First-principles data

Within MACE-MPA-0 (machine-learned potential), FeIr4Zn [P4/mmm] (remark: not the ground state) is found to have a bulk modulus K of 242 GPa. The (110) surface of HfTiNbPd [P4mm] (6.9 Å film) was studied in r²SCAN, where its average nearest-neighbor distance equals 2.718 Å, its film thickness t from the outermost nuclear positions equals 4.717 Å and its shortest interatomic contact equals 2.676 Å. The (010) surface of ScBi3O6 (scandium bismuth oxide) [P21/c] (9.2 Å film) was studied in HSE, where its calculated minimum direct energy gap equals 3.320 eV. Ca substituting for K in KLaTa2O6 [Fm-3m] (1 in 4) was studied in r²SCAN, where its electronic DOS in a window of about ±0.4 eV centered on the Fermi energy equals 0.300 states/eV per atom. Within r²SCAN, the Al3Ga3Sb2PAs3(010) surface [Cm] (6.1 Å film) is found to have an E_vac − E_CBM of 4.8 eV. Mg at the Sc position (MgSc) in ScPtGa intermetallic [P-6m2] (1 in 12) was studied in HSE (remark: doubtful), where its energy of substitution equals 1.3 eV. Within HSE, Sc3RuRh2Ga3 intermetallic [P-62m] (remark: doubtful: it includes the strain energy of another functional's geometry) is found to have a ΔEf of -0.9 eV/atom. Within HSE, a neutral Sc-on-Zr antisite in Sc3ZrSn2 [P-4m2] (24-atom cell, from the pure elements) (remark: doubtful: it includes the strain energy of another functional's geometry) is found to have a formation energy E_f of -0.3 eV. The (10-11) surface of ScFe6Ge6 (scandium iron germanide) [P6/mmm] (3.8 Å film) was studied in r²SCAN (remark: not the ground state), where its WF equals 4.6 eV. Within SG4, the (10-11) surface of PdPt2Sb2 (palladium platinum antimonide) [R-3m] (10.3 Å film) (remark: doubtful: it includes the strain energy of another functional's geometry) is found to have a surface formation energy of 1.1 J/m2. SrCa3Pd2Ni2As8 [Cm] was studied in MACE-MPA-0 (machine-learned potential), where its bulk modulus K equals 68 GPa. A neutral Ir-on-Zn antisite in IrRh6Zn [P4/mmm] (32-atom cell) was studied in r²SCAN, where its mean radial displacement of the defect's first coordination shell (positive outward) equals -0.013 Å and its maximum atomic displacement in the host lattice equals 0.035 Å. Within vdW-DF3-opt2, the (100) surface of CsAlH2 (cesium aluminum hydride) [Cmcm] (14.8 Å film) is found to have a WF of 2.7 eV. Within LDA, the rock-salt AgCl(001) surface [Fm-3m] (10.9 Å film) (remark: doubtful: it includes the strain energy of another functional's geometry) is found to have a surface formation energy of 0.4 J/m2. The (100) surface of Sc2Pt5Zn intermetallic [Pbam] (13.9 Å film) was studied in OFR2 (remark: doubtful: it includes the strain energy of another functional's geometry), where its surface formation energy equals 2.1 J/m2. Sc3IrRhCu intermetallic [C2/m] was studied in r²SCAN, where its volume equals 17 Å³/atom. Within BEEF-vdW, As substituting for S (site 1 of 2) in GaSH [P1] (1 in 8) is found to have a total spin magnetic moment of the cell of 0.997 μ_B and a maximum atom-resolved spin moment of 0.207 μ_B. Within vdW-DF-C09, the (110) surface of RhCu4Al5 [P4/m] (4.6 Å film) is found to have a WF of 4.1 eV. A neutral vacant Au site (VAu) (site 4 of 4) in Mg2MnAu9 intermetallic [P4/mmm] (24-atom cell) was studied in GGA-PBEsol, where its mean radial displacement of the defect's first coordination shell (positive outward) equals -0.043 Å and its maximum atomic displacement in the host lattice equals 0.100 Å. Within LDA, a sheet of GeP [R-3m] (3 layers) is found to have a valence band maximum below the vacuum level of 4.9 eV. Within GGA-PBEsol, a neutral H interstitial defect (H_i) in BeCdHg6Se8 (beryllium cadmium mercury selenide) [P-42m] (32-atom cell) is found to have a maximum atomic displacement in the host lattice of 0.677 Å. The (010) surface of Rb4Hg2O (rubidium mercury oxide) [C2/m] (6.3 Å film) was studied in LDA, where its electronic DOS in a window of about ±0.2 eV centered on the Fermi energy equals 0.608 states/eV per atom. IrCoRhAl4 intermetallic [Amm2] was studied in optB88-vdW, where its calculated E_gap equals 0.0 eV. A neutral vacant S site (VS) in TaAg3SSe3 [R3m] (32-atom cell, from the pure elements) was studied in GGA-PBEsol, where its formation energy E_f equals 2.6 eV.